gas-phase dissociative electron attachment e⁻ + IrCp(C2H4)(CO) → Ir(C2H4)(CO) + Cp⁻ | B2GP-PLYP-D3(BJ)//ωB97X-D3(BJ) (remark: not checked against measurements) | thermochemical onset at 0 K 2.59 eV
gaseous OsCl4, name: osmium tetrachloride | ωB97X-D3(BJ) (remark: a ground state's spin is unsure) | energy of zero-point vibrations 0.139 eV | smallest harmonic wavenumber 75 cm⁻¹ | max. harmonic vib. freq. 414 cm⁻¹
reaction Al(CH3CH(CH2)CH3)3Cl* + Ti(CH3)Cl2* → Al(CH3CH(CH2)CH3)2Cl* + Ti(CH3CH(CH2)CH3)(CH3)Cl2* on Al-terminated γ-TiAl(110) | harmonic transition-state theory on RPBE//rev-vdW-DF2 (remark: may include the slab's own magnetism) | log10 of the forward rate constant in s⁻¹ at 200 °C, per site at unit coverages -0.6 | log10 of the forward rate constant in s⁻¹ at 300 °C, per site at unit coverages 1.7 | log10 of the forward rate constant in s⁻¹ at 400 °C, per site at unit coverages 3.2
the gas-phase reaction CrO2Cl2 → CrO2Cl + Cl | r2SCAN-D4//PBE0-D3(BJ) | BDE_298 332.7 kJ mol⁻¹
the gas-phase dissociation IrH(CO)⁻ → Ir(CO)⁻ + H | ωB97M-V//ωB97X-D3(BJ) (remark: not checked against measurements; unsure, as CCSD(T) disagrees; includes a large, rough spin-orbit shift) | dissociation energy D_0 3.84 eV
the gas-phase dissociative ionization e⁻ + RhBr(CO)3 → RhBr(CO)2 + CO⁺ + 2 e⁻ | ωB97M-V//ωB97X-D3(BJ) (remark: not checked against measurements) | thermochemical onset at 0 K 15.55 eV
wurtzite-structure AlN with 16.7% of its cation sites occupied by Sc, (0001) film, biaxial strain ε = -1%, one quasi-random cation arrangement in an Al40Sc8N48 cell | r2SCAN+rVV10 | mean BEC of Al perpendicular to c 2.58 e | mean c-axis Born effective charge of Al 2.70 e | mean BEC of Sc perpendicular to c 2.98 e | mean c-axis Born effective charge of Sc 3.20 e | mean BEC of N perpendicular to c -2.64 e | mean c-axis Born effective charge of N -2.79 e
gaseous PH3, name: phosphine | binary-encounter-Bethe (BEB) theory on Hartree-Fock orbitals with an ωB97M-V threshold (remark: not checked against measurements) | electron-impact ionization rate constant (Maxwellian EEDF, T_e = 2 eV) 1.4e-16 m³/s | electron-impact ionization rate constant (Maxwellian EEDF, T_e = 3 eV) 1.2e-15 m³/s | electron-impact ionization rate constant (Maxwellian EEDF, T_e = 5 eV) 7.6e-15 m³/s | electron-impact ionization rate constant (Maxwellian EEDF, T_e = 10 eV) 3.8e-14 m³/s
clean W(110) surface, surface W atom (bonded to H and 10 W; level with the adsorbate-free surface's top heavy atom) beside intact adsorbed acetone, surface coverage 0.88 nm⁻² | PBEsol ΔSCF on r2SCAN+rVV10 geometries (remark: its lab check passed, but had no case like this) | W 4f7/2 core-level binding energy relative to E_F (calibrated against one experimental peak) 31.18 eV | W 4f7/2 chemical shift referenced to the substrate's own W 4f7/2 line -0.21 eV
rubidium–mercury neutral-atom pair in isolation, lowest state found, head-on (180° c.m. scattering), c.m. energies | scalar-relativistic Hartree-Fock (remark: not checked against measurements) | apsis of the collision at 1000 eV 0.720 Å | apsis of the collision at 3000 eV 0.523 Å
free-standing (011) slab of polar orthorhombic (Pca21) HfO2 with 7 cation layers, polar axis along c, clean surfaces | r2SCAN+rVV10 (remark: not checked against measurements; it may have no barrier to the lower form; only metastable) | ⟨q_Bader⟩ of cations in cation layer 1 (numbered from the surface that P points to) 2.58 e | ⟨q_Bader⟩ of cations in cation layer 2 (numbered from the surface that P points to) 2.66 e | ⟨q_Bader⟩ of cations in cation layer 3 (numbered from the surface that P points to) 2.65 e | ⟨q_Bader⟩ of cations in cation layer 4 (numbered from the surface that P points to) 2.66 e | ⟨q_Bader⟩ of cations in cation layer 5 (numbered from the surface that P points to) 2.66 e | ⟨q_Bader⟩ of cations in cation layer 6 (numbered from the surface that P points to) 2.65 e
diamond cubic Si (Fd-3m), interstitial Zn, in its lowest form at each charge | HSE06 | elastic dipole P at charge +2, Fermi level at the valence band maximum, with P_ij = P δ_ij (positive for expansion of the host) 6.8 eV
amorphous In-Ga-Zn-O (In:Ga:Zn = 1:3:2), O atom (bonded to 2 Ga and 1 Zn at 1.84 to 1.99 Å), defect-free, melt-quenched sample 7 | r2SCAN (remark: such values missed their lab check; a learned potential made the glass) | C_Q (e²qQ/h) of ¹⁷O 5.46 MHz | quadrupolar asymmetry parameter η_Q 0.34
fluorosilicate glass (SiOF) with 7 atomic percent fluorine (model composition Si36F8O68), reaction Si-F + H2 → Si-H + HF of one molecule with one Si-F bond, at one 1.58 Å bond picked as typical, with the attacked Si bonded to F at 1.58, O at 1.61, O at 1.61 and O at 1.61 Å, and the leaving F to 1 Si, in the product | r2SCAN+rVV10 (remark: the glass is a bond-switching model) | QTAIM charge of the attacked Si center 3.12 e | Bader charge of the molecule's attacking hydrogen -0.65 e
(11-20) 180° domain wall in wurtzite GaP, a-plane (armchair) inversion domain boundary, +3% basal-plane biaxial strain | HSE06 on r2SCAN+rVV10 geometries (remark: not checked against measurements; small changes of the gap are unreliable) | calculated band gap E_g (of a single domain, on the supercell's k-mesh) 1.56 eV | calculated band gap E_g (with the walls, on the supercell's k-mesh) 1.50 eV | ΔE_VBM relative to a single domain 0.05 eV | CBM relative to the single-domain CBM -0.01 eV
the gas-phase protolysis NbBr5 + N2H4 → Nb(NH2NH)Br4 + HBr | PW6B95-D3(BJ)//ωB97X-D3(BJ) (remark: the same calculation in ωB97M-V missed its lab check on activation energies) | TS enthalpy at 298 K relative to separated reactants (singlet pathway, step 2 of 2) -41.4 kJ mol⁻¹